compound, system, method, remark, additional specific resistance due to the solute [fΩ m²], ASR (area-specific resistance) [fΩ m²], average electron reflection coefficient [%], Landauer–Büttiker conductance per unit area [×10¹⁵ S/m²]
Mg at the Σ9 (114)[1-10] symmetric tilt grain boundary in bcc Mo, "substituting for Mo, 2.37 solute atoms per nm²", LAK + Landauer transport, the same calculation in r2SCAN missed its lab check on pure metals' clean boundaries; may not be converged, 0.028, 0.987, 53.9, 0.5459
Ta at the (11-22)[1-100] symmetric tilt grain boundary in hcp Ru, "substituting for Ru, 1.06 solute atoms per nm²", PBEsol + Landauer transport, the same calculation in r2SCAN missed its lab check on pure metals' clean boundaries; may not be converged, 0.059, 0.453, 43.1, 0.9518
Ni substituting for Si at the (011) twin boundary in C54 TiSi2, "0.88 solute atoms per nm², with a the shortest axis and c the longest", r²SCAN + Landauer transport, this method missed its lab check on pure metals' clean boundaries; may not be converged, 0.314, 1.14, 41.1, 0.3604
symmetric Σ5 [001] tilt grain boundary on the (210) plane of CsCl-type NiAl containing Cl in place of Ni, 1.36 solutes per nm² of boundary, PBEsol + Landauer transport, the same calculation in r2SCAN missed its lab check on pure metals' clean boundaries; may not be converged, 0.103, 0.886, 47.5, 0.5365
interstitial O at the Σ7 (321)[-111] symmetric tilt grain boundary in CsCl-type RuAl, 1.0 solutes per nm² of boundary, r²SCAN + Landauer transport, this method missed its lab check on pure metals' clean boundaries; may not be converged, 0.020, 1.14, 60.8, 0.5356
"grain-boundary H in fcc Cu (Σ13 symmetric tilt, plane (431), axis [-111])", "solute in interstitial positions, 3.07 per nm² of boundary area", PBEsol + Landauer transport, the same calculation in r2SCAN missed its lab check on pure metals' clean boundaries; the solute changed the boundary's structure; may not be converged, 0.065, 0.206, 19.3, 0.9348
Mg substituting for Al at the (101)[010] symmetric tilt grain boundary in θ-CuAl2, 4.34 solute atoms per nm², LAK + Landauer transport, the same calculation in r2SCAN missed its lab check on pure metals' clean boundaries; a lower structure of the clean boundary exists; may not be converged, 0.184, 0.861, 45.2, 0.5250
Si solute at the fcc Rh Σ5 (001) twist boundary, "taking the place of rhodium atoms, 1.38 solute atoms per square nanometre", PBEsol + Landauer transport, the same calculation in r2SCAN missed its lab check on pure metals' clean boundaries; may not be converged, 0.011, 0.432, 50.6, 1.170
tungsten at the Σ5 [001](210) symmetrical tilt grain boundary in fcc iridium, "taking the place of iridium atoms, 1.21 solute atoms per square nanometre", LAK + Landauer transport, the same calculation in r2SCAN missed its lab check on pure metals' clean boundaries; may not be converged, 0.076, 0.561, 53.1, 0.9475
S substituting for Si at the (101) twin boundary in MnP-type NiSi, 0.99 solute atoms per nm², LAK + Landauer transport, the same calculation in r2SCAN missed its lab check on pure metals' clean boundaries; a lower structure may exist; may not be converged, -0.080, 1.67, 50.8, 0.3039
Cu substituting for Sc at the Σ11 (113)[1-10] symmetric tilt grain boundary in L12 Al3Sc, 0.9 solutes per nm² of boundary, LAK + Landauer transport, the same calculation in r2SCAN missed its lab check on pure metals' clean boundaries; may not be converged, -0.17, 1.61, 47.9, 0.2976